Relaxed structures from a DFT study of interstitial Al at the 90° Shockley partial in Si (Fd-3m)

They can include metastable forms and reference structures, such as a clean host or a free molecule. Learned potentials proposed many of the starting structures, and made any amorphous part.

The defect in the dipole's cell (AlSi576, charge +1), relaxed in r2SCAN:
577
Lattice="18.8433 -18.9121 -0.0004 21.0148 18.9121 -0.0003 0 0 15.3992" pbc="T T T"
Si 16.449 -12.995 0.04
Si 23.076 -12.993 0.046
Si 18.664 -12.207 0.037
Si 25.248 -12.158 0.044
Si 11.923 -9.856 0.031
Si 18.629 -9.847 0.002
Si 25.217 -9.825 0
Si 14.162 -9.056 0
Si 9.706 -5.795 0.047
Si 32.939 6.657 0.044
Si 26.246 9.063 0.015
Si 21.781 9.846 0.003
Si 28.486 9.861 0.04
Si 15.165 12.173 0.025
Si 21.76 12.205 0.034
Si 17.344 12.99 0.034
Si 23.973 12.997 0.046
Si 21.003 -16.154 0.088
Si 16.55 -15.354 0.073
Si 7.474 -6.655 0.054
Si 9.698 -3.378 0.068
Si 31.77 -2.877 0.11
Si 5.079 -2.748 0.103
Si 37.952 -0.402 0.139
Si 35.351 2.753 0.08
Si 8.642 2.9 0.133
Si 30.709 3.385 0.068
Si 4.336 3.567 0.097
Si 30.704 5.8 0.05
Si 17.256 15.342 0.078
Si 23.886 15.355 0.083
Si 19.431 16.154 0.08
Si 4.751 -0.392 0.246
Si 2.497 0.403 0.164
Si 35.689 0.396 0.171
Si 31.329 -0.598 0.513
Si 9.097 0.623 0.529
Si 11.358 0.631 1.429
Si 29.081 -0.607 1.503
Si 15.723 -0.4 1.708
Si 26.43 -3.58 1.842
Si 13.142 -3.479 1.831
Si 28.646 -2.888 1.828
Si 15.439 -2.746 1.832
Si 22.406 -0.39 1.802
Si 17.978 0.394 1.782
Si 24.675 0.401 1.773
Si 18.262 2.743 1.832
Si 11.767 2.913 1.792
Si 13.979 3.6 1.814
Si 15.29 -9.841 1.93
Si 21.942 -9.844 1.927
Si 28.513 -9.792 1.881
Si 17.521 -9.058 1.922
Si 24.138 -9.035 1.921
Si 30.732 -6.777 1.883
Si 17.553 -6.695 1.886
Si 24.159 -6.691 1.887
Si 13.08 -5.86 1.884
Si 19.785 -5.903 1.883
Si 26.365 -5.918 1.869
Si 19.891 -3.545 1.851
Si 22.128 -2.739 1.852
Si 24.959 2.748 1.855
Si 20.496 3.545 1.852
Si 27.262 3.479 1.865
Si 14.042 5.94 1.855
Si 20.616 5.901 1.881
Si 27.328 5.862 1.902
Si 16.248 6.702 1.871
Si 22.845 6.702 1.894
Si 9.679 6.804 1.872
Si 16.276 9.044 1.904
Si 22.892 9.062 1.924
Si 11.896 9.817 1.882
Si 18.475 9.843 1.917
Si 25.121 9.852 1.937
Si 18.449 12.195 1.948
Si 17.699 -16.145 2.002
Si 19.895 -15.349 2.008
Si 13.091 -13.016 1.972
Si 19.784 -12.994 1.968
Si 15.317 -12.211 1.961
Si 21.981 -12.197 1.966
Si 10.809 -9.031 1.959
Si 10.824 -6.626 1.962
Si 32.916 -5.98 1.958
Si 6.319 -5.883 1.98
Si 32.867 -3.649 2.011
Si 6.255 -3.513 2.014
Si 35.004 -2.77 2.009
Si 8.473 -2.651 2.028
Si 39.05 0.41 2.043
Si 31.963 2.663 2.016
Si 5.436 2.77 2.034
Si 34.183 3.526 1.998
Si 7.562 3.665 2.044
Si 7.501 5.997 1.976
Si 29.586 6.629 1.965
Si 29.603 9.034 1.963
Si 25.109 12.22 1.966
Si 20.646 12.995 1.961
Si 20.553 15.35 1.994
Si 22.748 16.149 2.01
Si 1.437 -0.402 2.077
Si 34.669 -0.419 2.134
Si 5.824 0.424 2.192
Si 32.404 0.332 2.341
Si 8.097 -0.312 2.385
Si 12.361 -0.306 3.427
Si 28.106 0.302 3.544
Si 14.65 0.404 3.605
Si 12.02 -2.65 3.747
Si 19.066 -0.403 3.707
Si 25.782 -0.395 3.67
Si 21.322 0.403 3.722
Si 14.981 2.748 3.731
Si 10.765 3.761 3.742
Si 20.851 -9.047 3.847
Si 27.419 -9.036 3.809
Si 14.192 -6.672 3.814
Si 20.881 -6.689 3.812
Si 27.425 -6.713 3.8
Si 29.643 -6.024 3.8
Si 16.446 -5.906 3.805
Si 23.096 -5.884 3.809
Si 29.655 -3.712 3.785
Si 16.543 -3.544 3.763
Si 23.204 -3.528 3.779
Si 18.803 -2.754 3.769
Si 25.43 -2.734 3.765
Si 28.398 2.656 3.781
Si 21.588 2.754 3.768
Si 17.201 3.54 3.759
Si 23.845 3.549 3.774
Si 17.31 5.897 3.795
Si 23.954 5.911 3.811
Si 10.771 6.067 3.785
Si 12.988 6.747 3.786
Si 19.527 6.69 3.805
Si 26.206 6.683 3.82
Si 19.571 9.044 3.834
Si 12.993 9.069 3.809
Si 15.196 9.827 3.834
Si 21.011 -16.15 3.941
Si 16.569 -15.345 3.924
Si 16.459 -12.987 3.89
Si 23.081 -12.987 3.898
Si 18.673 -12.2 3.888
Si 25.253 -12.151 3.895
Si 11.927 -9.853 3.882
Si 18.636 -9.841 3.852
Si 25.223 -9.816 3.851
Si 14.165 -9.053 3.851
Si 7.472 -6.651 3.899
Si 9.704 -5.792 3.899
Si 9.695 -3.375 3.92
Si 5.081 -2.748 3.949
Si 35.375 2.762 3.927
Si 30.732 3.381 3.91
Si 4.342 3.572 3.949
Si 30.716 5.8 3.897
Si 32.949 6.66 3.895
Si 26.246 9.062 3.855
Si 21.783 9.845 3.85
Si 28.484 9.866 3.88
Si 15.177 12.157 3.868
Si 21.763 12.203 3.879
Si 17.355 12.98 3.878
Si 23.976 12.996 3.893
Si 17.278 15.33 3.91
Si 23.889 15.354 3.926
Si 19.45 16.15 3.925
Si 31.801 -2.872 3.951
Si 38.024 -0.4 3.978
Si 2.526 0.409 3.998
Si 35.792 0.417 3.988
Si 8.639 2.9 3.983
Si 4.768 -0.391 4.089
Si 31.421 -0.579 4.354
Si 9.086 0.621 4.382
Si 11.351 0.629 5.281
Si 29.12 -0.585 5.476
Si 15.728 -0.4 5.552
Si 22.403 -0.389 5.639
Si 17.986 0.393 5.62
Si 24.667 0.407 5.599
Si 11.765 2.912 5.642
Si 28.515 -9.787 5.731
Si 30.731 -6.763 5.737
Si 17.554 -6.694 5.735
Si 24.163 -6.685 5.739
Si 13.079 -5.861 5.734
Si 19.786 -5.902 5.732
Si 26.37 -5.908 5.723
Si 26.438 -3.568 5.704
Si 13.142 -3.479 5.681
Si 19.893 -3.543 5.697
Si 28.661 -2.878 5.709
Si 15.439 -2.746 5.68
Si 22.131 -2.737 5.697
Si 18.268 2.742 5.679
Si 24.944 2.754 5.692
Si 20.503 3.546 5.694
Si 27.234 3.498 5.686
Si 13.978 3.597 5.663
Si 14.043 5.936 5.703
Si 20.619 5.904 5.727
Si 27.316 5.875 5.739
Si 16.248 6.705 5.725
Si 22.85 6.698 5.739
Si 9.68 6.807 5.722
Si 11.896 9.827 5.734
Si 13.1 -13.012 5.824
Si 19.787 -12.991 5.821
Si 15.324 -12.209 5.813
Si 21.984 -12.194 5.818
Si 15.292 -9.84 5.781
Si 21.944 -9.84 5.778
Si 17.523 -9.057 5.773
Si 10.808 -9.033 5.808
Si 24.141 -9.029 5.772
Si 10.823 -6.627 5.812
Si 32.929 -6.006 5.8
Si 6.318 -5.886 5.831
Si 32.901 -3.683 5.826
Si 35.036 -2.802 5.847
Si 7.503 5.998 5.826
Si 29.571 6.65 5.791
Si 16.276 9.049 5.76
Si 29.597 9.047 5.802
Si 22.893 9.06 5.772
Si 18.482 9.829 5.762
Si 25.123 9.848 5.784
Si 18.464 12.175 5.787
Si 25.108 12.217 5.816
Si 20.655 12.988 5.808
Si 20.571 15.341 5.837
Si 17.705 -16.144 5.856
Si 19.899 -15.345 5.862
Si 6.249 -3.514 5.867
Si 8.468 -2.65 5.88
Si 1.487 -0.4 5.914
Si 34.817 -0.439 5.935
Si 39.127 0.422 5.868
Si 31.983 2.697 5.872
Si 5.437 2.77 5.886
Si 34.209 3.53 5.853
Si 7.563 3.666 5.896
Si 22.761 16.147 5.855
Si 5.81 0.423 6.052
Si 32.596 0.393 6.133
Si 8.087 -0.312 6.241
Si 12.365 -0.307 7.275
Si 30.867 -0.668 7.439
Si 27.954 0.358 7.396
Si 25.682 -0.382 7.544
Si 14.656 0.403 7.452
Si 16.54 -3.547 7.611
Si 23.191 -3.531 7.63
Si 18.799 -2.757 7.615
Si 25.412 -2.73 7.62
Si 12.02 -2.65 7.596
Si 19.058 -0.404 7.551
Si 21.309 0.405 7.56
Si 14.984 2.748 7.579
Si 28.324 2.695 7.616
Si 21.586 2.755 7.617
Si 17.205 3.538 7.606
Si 23.844 3.549 7.624
Si 10.766 3.762 7.592
Si 17.313 5.894 7.644
Si 10.773 6.067 7.633
Si 12.991 6.744 7.633
Si 16.45 -13.003 7.744
Si 23.081 -12.988 7.749
Si 18.666 -12.208 7.741
Si 25.253 -12.15 7.745
Si 11.921 -9.863 7.733
Si 18.63 -9.849 7.703
Si 25.224 -9.815 7.701
Si 14.158 -9.061 7.701
Si 20.845 -9.051 7.698
Si 27.421 -9.034 7.66
Si 14.189 -6.678 7.664
Si 20.875 -6.693 7.662
Si 27.421 -6.709 7.652
Si 29.642 -6.024 7.664
Si 16.441 -5.911 7.654
Si 23.09 -5.885 7.659
Si 9.702 -5.792 7.748
Si 29.657 -3.708 7.669
Si 31.833 -2.888 7.743
Si 30.645 3.43 7.709
Si 30.683 5.83 7.719
Si 23.954 5.91 7.661
Si 32.931 6.645 7.74
Si 19.53 6.691 7.657
Si 26.206 6.68 7.673
Si 19.57 9.047 7.69
Si 12.997 9.066 7.653
Si 26.245 9.059 7.706
Si 15.194 9.838 7.693
Si 21.784 9.844 7.702
Si 28.484 9.86 7.732
Si 15.178 12.175 7.732
Si 21.761 12.203 7.734
Si 17.375 12.947 7.716
Si 23.974 12.996 7.746
Si 17.317 15.282 7.737
Si 21.01 -16.153 7.796
Si 16.556 -15.361 7.784
Si 7.471 -6.655 7.751
Si 9.695 -3.376 7.769
Si 5.076 -2.748 7.805
Si 38.127 -0.402 7.792
Si 35.93 0.392 7.802
Si 35.364 2.717 7.788
Si 8.641 2.9 7.833
Si 4.341 3.571 7.801
Si 23.883 15.355 7.783
Si 19.474 16.142 7.766
Si 2.497 0.403 7.879
Si 4.75 -0.392 7.956
Si 9.089 0.621 8.232
Al 32.94 -0.591 8.659
Si 11.355 0.629 9.13
Si 15.729 -0.4 9.402
Si 28.839 -0.439 9.42
Si 19.877 -3.554 9.546
Si 13.142 -3.479 9.529
Si 15.44 -2.747 9.529
Si 22.11 -2.744 9.546
Si 22.349 -0.39 9.495
Si 17.988 0.392 9.471
Si 24.589 0.415 9.47
Si 18.268 2.741 9.529
Si 11.768 2.912 9.491
Si 20.503 3.545 9.545
Si 13.981 3.597 9.512
Si 15.263 -9.883 9.628
Si 21.943 -9.841 9.627
Si 28.518 -9.788 9.579
Si 17.499 -9.084 9.621
Si 24.141 -9.027 9.621
Si 30.74 -6.778 9.583
Si 17.538 -6.714 9.584
Si 24.162 -6.679 9.588
Si 13.078 -5.861 9.583
Si 19.771 -5.915 9.581
Si 26.371 -5.894 9.574
Si 32.912 -5.942 9.649
Si 26.446 -3.546 9.552
Si 28.669 -2.811 9.573
Si 24.928 2.756 9.555
Si 27.224 3.5 9.566
Si 14.044 5.936 9.552
Si 20.619 5.903 9.579
Si 27.311 5.876 9.601
Si 16.25 6.703 9.574
Si 22.85 6.698 9.591
Si 9.682 6.806 9.57
Si 16.277 9.047 9.611
Si 22.893 9.06 9.624
Si 11.905 9.816 9.579
Si 18.479 9.837 9.621
Si 25.123 9.848 9.636
Si 17.699 -16.153 9.711
Si 19.894 -15.351 9.713
Si 19.784 -12.996 9.67
Si 15.269 -12.271 9.658
Si 21.981 -12.196 9.667
Si 10.805 -9.034 9.657
Si 10.822 -6.628 9.661
Si 6.318 -5.887 9.682
Si 32.911 -3.583 9.735
Si 6.25 -3.515 9.718
Si 35.132 -2.891 9.7
Si 8.469 -2.651 9.73
Si 35.036 -0.559 9.73
Si 31.705 2.658 9.688
Si 5.438 2.769 9.737
Si 34.066 3.369 9.686
Si 7.564 3.665 9.745
Si 34.042 5.793 9.664
Si 7.504 5.997 9.675
Si 29.571 6.634 9.657
Si 29.596 9.036 9.658
Si 18.456 12.187 9.658
Si 25.107 12.217 9.667
Si 20.65 12.991 9.666
Si 20.556 15.346 9.704
Si 22.749 16.147 9.717
Si 1.436 -0.405 9.804
Si 39.047 0.402 9.785
Si 5.814 0.423 9.905
Si 31.036 0.365 9.908
Si 8.091 -0.312 10.091
Si 12.367 -0.307 11.125
Si 14.658 0.403 11.302
Si 12.022 -2.65 11.446
Si 19.05 -0.405 11.41
Si 25.561 -0.4 11.418
Si 21.294 0.407 11.429
Si 27.772 0.367 11.351
Si 14.985 2.748 11.43
Si 10.767 3.761 11.441
Si 18.621 -9.857 11.55
Si 25.218 -9.823 11.549
Si 14.155 -9.066 11.548
Si 20.837 -9.06 11.545
Si 27.414 -9.047 11.506
Si 14.187 -6.682 11.51
Si 20.864 -6.703 11.51
Si 27.413 -6.727 11.496
Si 29.633 -6.051 11.493
Si 16.44 -5.913 11.503
Si 23.076 -5.898 11.508
Si 29.647 -3.746 11.486
Si 16.538 -3.549 11.461
Si 23.168 -3.546 11.475
Si 18.796 -2.759 11.468
Si 25.384 -2.753 11.471
Si 28.295 2.687 11.517
Si 21.58 2.756 11.472
Si 17.206 3.537 11.457
Si 23.836 3.554 11.485
Si 17.313 5.894 11.495
Si 23.951 5.914 11.516
Si 10.773 6.067 11.483
Si 12.991 6.742 11.482
Si 19.53 6.69 11.508
Si 26.203 6.686 11.531
Si 19.57 9.046 11.543
Si 12.996 9.062 11.505
Si 15.188 9.846 11.532
Si 21.008 -16.155 11.645
Si 16.526 -15.371 11.615
Si 16.434 -13.011 11.587
Si 23.078 -12.992 11.598
Si 18.653 -12.217 11.585
Si 25.25 -12.156 11.593
Si 11.918 -9.871 11.575
Si 7.473 -6.656 11.602
Si 9.703 -5.793 11.598
Si 9.697 -3.376 11.619
Si 35.316 2.731 11.621
Si 30.633 3.413 11.647
Si 30.675 5.817 11.609
Si 32.925 6.633 11.589
Si 26.245 9.063 11.56
Si 21.783 9.844 11.553
Si 28.485 9.858 11.586
Si 15.162 12.187 11.575
Si 21.76 12.203 11.588
Si 17.358 12.956 11.599
Si 23.974 12.994 11.598
Si 23.883 15.353 11.636
Si 19.447 16.149 11.639
Si 31.763 -2.848 11.668
Si 5.076 -2.75 11.655
Si 37.94 -0.407 11.703
Si 2.502 0.403 11.731
Si 8.642 2.899 11.682
Si 4.34 3.568 11.651
Si 17.296 15.292 11.671
Si 4.754 -0.394 11.806
Si 35.66 0.387 11.765
Si 31.139 -0.613 12.095
Si 9.092 0.621 12.081
Si 11.357 0.63 12.979
Si 28.937 -0.647 13.08
Si 15.728 -0.4 13.255
Si 17.985 0.391 13.329
Si 11.768 2.913 13.341
Si 28.512 -9.793 13.428
Si 30.729 -6.784 13.427
Si 17.546 -6.701 13.434
Si 24.142 -6.707 13.436
Si 13.079 -5.863 13.431
Si 19.778 -5.909 13.432
Si 26.346 -5.944 13.419
Si 26.392 -3.613 13.395
Si 13.143 -3.481 13.379
Si 19.88 -3.55 13.399
Si 28.599 -2.934 13.386
Si 15.441 -2.747 13.381
Si 22.112 -2.743 13.401
Si 22.337 -0.39 13.368
Si 24.568 0.42 13.36
Si 18.267 2.74 13.381
Si 24.919 2.761 13.417
Si 20.502 3.545 13.402
Si 27.21 3.515 13.442
Si 13.981 3.598 13.363
Si 14.043 5.937 13.404
Si 20.618 5.903 13.432
Si 16.247 6.707 13.42
Si 22.849 6.699 13.446
Si 9.68 6.803 13.419
Si 11.896 9.812 13.428
Si 13.078 -13.026 13.52
Si 19.774 -13.002 13.516
Si 15.306 -12.221 13.509
Si 21.972 -12.206 13.515
Si 21.932 -9.853 13.475
Si 15.283 -9.849 13.478
Si 17.515 -9.064 13.471
Si 10.807 -9.038 13.505
Si 24.128 -9.048 13.47
Si 10.824 -6.631 13.509
Si 32.905 -5.973 13.507
Si 6.32 -5.888 13.532
Si 34.162 3.515 13.548
Si 27.307 5.886 13.462
Si 7.502 5.995 13.525
Si 29.568 6.643 13.526
Si 29.597 9.041 13.516
Si 16.273 9.054 13.455
Si 22.893 9.06 13.476
Si 18.478 9.833 13.475
Si 25.124 9.847 13.49
Si 18.454 12.18 13.518
Si 25.109 12.216 13.518
Si 20.645 12.994 13.515
Si 17.679 -16.152 13.55
Si 19.88 -15.356 13.555
Si 32.853 -3.64 13.57
Si 6.252 -3.516 13.567
Si 34.991 -2.778 13.562
Si 8.471 -2.651 13.579
Si 1.42 -0.405 13.636
Si 39.023 0.403 13.616
Si 31.928 2.679 13.564
Si 5.438 2.768 13.585
Si 7.564 3.664 13.594
Si 20.556 15.35 13.558
Si 22.748 16.148 13.566
Si 34.573 -0.439 13.692
Si 5.819 0.423 13.751
Si 8.095 -0.312 13.94
Si 32.288 0.342 13.875
Si 12.367 -0.307 14.975
Si 28.004 0.317 15.07
Si 25.715 -0.399 15.213
Si 14.655 0.403 15.154
Si 27.415 -6.73 15.347
Si 29.636 -6.052 15.345
Si 29.64 -3.749 15.325
Si 16.54 -3.546 15.314
Si 23.184 -3.536 15.328
Si 18.799 -2.757 15.322
Si 12.023 -2.651 15.295
Si 25.404 -2.745 15.313
Si 19.049 -0.404 15.27
Si 21.295 0.406 15.297
Si 14.982 2.748 15.28
Si 28.373 2.662 15.325
Si 21.581 2.755 15.329
Si 17.202 3.538 15.306
Si 23.837 3.554 15.346
Si 10.767 3.762 15.291
Si 17.311 5.895 15.341
Si 10.771 6.068 15.333
Si 12.989 6.746 15.333
Si 20.844 -9.054 15.396
Si 27.414 -9.049 15.358
Si 14.19 -6.675 15.362
Si 20.873 -6.695 15.362
Si 16.443 -5.909 15.355
Si 23.087 -5.892 15.358
Si 23.952 5.914 15.371
Si 19.528 6.689 15.359
Si 26.204 6.686 15.39
Si 19.57 9.043 15.393
Si 12.993 9.067 15.356
Si 15.191 9.838 15.385
